Computed values

The Al-F pair (Al_Ga–F_i) in ZnGaInO4 (P2/m) (cation-ordered cell, M = 3 μB at charge +2, M = 2 μB at charge +1) was studied in DFT-HSE06 (remark: the same atoms are lower as another defect; the carrier changes its orbital on the way; from an extrapolated curve; such barriers missed their lab check, and real ones can be far lower), where its classical electron capture barrier at charge +2 from the configuration coordinate diagram equals 0.52 eV, its Marcus barrier height for electron trapping at the defect with charge +2 equals 0.88 eV and its nonradiative hole capture barrier in the Marcus approximation, charge state +1 before capture equals 0.23 eV.
Ti on Hf's site next to interstitial N in monoclinic HfO2 (P21/c) (net spin 0 μB at charge +1 and 1 μB at charge 0, in a metastable form at charge 0) was studied in DFT-r2SCAN (remark: one charge is never the lowest (negative U); the host also self-traps holes; such barriers missed their lab check, and real ones can be far lower), where its hole capture barrier E_b (classical, CCD, initial charge state q = 0) equals 1.62 eV and its nonradiative hole capture barrier in the Marcus approximation, charge state 0 before capture equals 1.52 eV.
Within DFT-HSE06, the P-vacancy pair (P_Ge–V_Si) in zinc-blende SiGe (F-43m) (ordered-alloy cell, N↑ − N↓ equivalent to 0 μB with defect charge +1 and 1 μB with defect charge 0) (remark: from an extrapolated curve; such barriers missed their lab check, and real ones can be far lower) is found to have a classical electron capture barrier at charge +1 from the configuration coordinate diagram of 1.36 eV.
An O self-interstitial (O_i) in periclase (MgO) (net magnetization 1 μB (q = -1), 0 μB (q = -2)) was studied in DD-r2SCAN (remark: one charge is never the lowest (negative U); one vibration describes it poorly; such barriers missed their lab check, and real ones can be far lower), where its classical electron capture barrier at charge -1 from the configuration coordinate diagram equals 0.00 eV, its Marcus barrier height for electron trapping at the defect with charge -1 equals 0.00 eV and its nonradiative hole capture barrier in the Marcus approximation, charge state -2 before capture equals 0.87 eV.
Ni incorporated on the Ti sublattice (Ni_Ti) in anatase TiO2 (I41/amd) (net magnetization 1 μB (q = -1), 2 μB (q = -2)) was studied in DFT-HSE06 (remark: a lower electronic state was found; the host also self-traps holes; from an extrapolated curve; such barriers missed their lab check, and real ones can be far lower), where its hole capture barrier E_b (classical, CCD, initial charge state q = -2) equals 0.02 eV.
Within DFT-r2SCAN, In on Ga's site next to a vacancy of Ga in wurtzite GaN (P63mc) (net spin 3 μB at charge 0 and 2 μB at charge -1) (remark: the spin is unsure; from an extrapolated curve; such barriers missed their lab check, and real ones can be far lower) is found to have a classical electron capture barrier at charge 0 from the configuration coordinate diagram of 0.86 eV and a hole capture barrier E_b (classical, CCD, initial charge state q = -1) of 0.20 eV.
Within DFT-r2SCAN, an As self-interstitial (As_i) in zinc-blende GaAs (μ_tot(q = +1) = 0 μB, μ_tot(q = 0) = 1 μB, q = +1 in a metastable atomic configuration) (remark: such barriers missed their lab check, and real ones can be far lower) is found to have a classical electron capture barrier at charge +1 from the configuration coordinate diagram of 0.57 eV, a Marcus barrier height for electron trapping at the defect with charge +1 of 0.73 eV, a hole capture barrier E_b (classical, CCD, initial charge state q = 0) of 0.00 eV and a nonradiative hole capture barrier in the Marcus approximation, charge state 0 before capture of 0.00 eV.
Li on Be's site in wurtzite BeO (P63mc) (net spin 1 μB at charge 0 and 0 μB at charge -1) was studied in HISS (remark: from an extrapolated curve; such barriers missed their lab check, and real ones can be far lower), where its hole capture barrier E_b (classical, CCD, initial charge state q = -1) equals 0.00 eV and its nonradiative hole capture barrier in the Marcus approximation, charge state -1 before capture equals 0.01 eV.
Within HISS, an interstitial H atom (H_i) in Si2N2O (Cmc21) (net magnetization 1 μB (q = 0), 0 μB (q = -1)) (remark: one charge is never the lowest (negative U); one vibration describes it poorly; the carrier moves to other atoms on the way, and a lower barrier may exist; such barriers missed their lab check, and real ones can be far lower) is found to have a hole capture barrier E_b (classical, CCD, initial charge state q = -1) of 0.72 eV and a nonradiative hole capture barrier in the Marcus approximation, charge state -1 before capture of 0.18 eV.
Se incorporated on the O sublattice (Se_O) in monoclinic ZrO2 (on O bonded to 3 Zr at 2.09 Å on average, magnetization 1 μB per cell at charge +3 and 0 μB per cell at charge +2) was studied in DFT-HSE06 (remark: it has rearranged away from the named sites; one charge is never the lowest (negative U); such barriers missed their lab check, and real ones can be far lower), where its classical electron capture barrier at charge +3 from the configuration coordinate diagram equals 2.24 eV and its Marcus barrier height for electron trapping at the defect with charge +3 equals 2.16 eV.
Within DFT-r2SCAN, Ru incorporated on the Si sublattice (Ru_Si) in 4H-SiC (at the h site of Si, total magnetic moment 1 μ_B for q = +1 and 0 μ_B for q = 0) (remark: such barriers missed their lab check, and real ones can be far lower) is found to have a hole capture barrier E_b (classical, CCD, initial charge state q = 0) of 0.07 eV and a nonradiative hole capture barrier in the Marcus approximation, charge state 0 before capture of 0.06 eV.
Within DD-r2SCAN, Si incorporated on the Y sublattice (Si_Y) in bixbyite Y2O3 (on Y bonded to 6 O at 2.28 Å on average, magnetization 0 μB per cell at charge +1 and 1 μB per cell at charge 0) (remark: one charge is never the lowest (negative U); the carrier changes its orbital on the way; from an extrapolated curve; such barriers missed their lab check, and real ones can be far lower) is found to have a classical electron capture barrier at charge +1 from the configuration coordinate diagram of 0.00 eV.